Calculated properties

Crystal & Symmetry & Case & Method & Remark & Result \\
\hline
titanium trialuminide & I4/mmm & free-standing [110] NW (diameter 1.33 nm), D022, Al$_{36}$Ti$_{12}$ per repeat unit, i.e. 48 atoms & RPBE on rescaled r2SCAN geometries & this method missed its lab check on elements' work functions & workfunction ϕ 3.95 eV \\
ZnTe (F-43m) with N on 1.56% of the Te sites (2.8×10²⁰ cm⁻³) & - & periodic array of neutral dopants, at the undoped r2SCAN+rVV10 lattice, no spin-orbit coupling & TASK on r2SCAN geometries & not checked against measurements & E$_V$ − E$_F$ 0.097 eV \\
h-boron nitride & P6$_3$/mmc & complex of a Mg-on-B substitution and a H interstitial, at the measured lattice, charge -1, spin 1/2, about Cs symmetry, nucleus: H with 1 N at 1.02 Å and 1 Mg at 2.07 Å, part of the defect, 4.12 Å from the atom with the most spin & HSE06 & this charge is never the stable one & ¹H Fermi contact coupling -2.02 MHz; ¹H anisotropic hyperfine constant b (A∥ = a + 2b) 2.24 MHz; spin density integrated over the atom's Voronoi cell 0.003 electrons \\
MgO & Fm-3m & B on Mg's site next to Ga on Mg's site, charge +1, spin 1/2, about Cs symmetry, nucleus: O with 1 B at 1.53 Å and 5 Mg at 2.09 to 2.40 Å, 1.53 Å from the atom with the most spin, mean of 2 alike & HSE06 & this charge is never the stable one & p-orbital spin population in the atom's PAW sphere 0.020 electrons \\
adsorbate-free Pt(111) & - & Cl atom (in Cl4Ta; bonded to Ta; one of 2 alike) of the adsorbed product of the step TaCl5 → TaCl4* + Cl*, θ = 0.94 nm⁻² & r2SCAN ΔSCF on r2SCAN+rVV10 geometries & its lab check passed, but had no case like this; the program warned about the relaxation's electronic state; the product may have lower forms & E$_B$(Cl 2p3/2) (E$_F$ = 0, calibrated to one experimental line) 197.97 eV \\
hexagonal 2H-WS$_2$ (P63/mmc) with S sites 1% occupied by Te (3.7×10²⁰ dopants/cm³) & - & ordered uncharged dopants in a bulk layered crystal, r2SCAN+rVV10-optimized lattice of the undoped material, spin-orbit effects ignored & TASK on r2SCAN+rVV10 geometries & the same calculation in HSE06 missed its lab check & calculated doping-induced band gap change between the host-like band edges -0.020 eV \\
SiO2 on the polar faces of 4H-SiC & - & C atom (bonded to 3 C at 1.57 to 1.58 Å; 0.5 Å from the defect's centre; 3.4 Å into the 4H-SiC from the interface at the C face (000-1) of 4H-SiC) at a Si vacancy (charge +1; spin moment 1 μB; 3.8 Å into the 4H-SiC from the interface at the C face (000-1) of 4H-SiC) in a stack & HSE06 & one small model of the interface; atoms move off their sites & ground-state IAO charge of C -0.05 e \\
alpha-arsenic tritelluride & - & Ag interstitial & HSE06 + a hydrogenic model with r2SCAN's band mass & a lower state may be missing; spin-orbit coupling matters here, and is left out; less sure for a partly filled d or f shell; this method missed its lab check & (+/0) thermodynamic transition level above the valence band edge 0.73 eV; (+/0) thermodynamic transition level below the conduction band edge 0.00 eV \\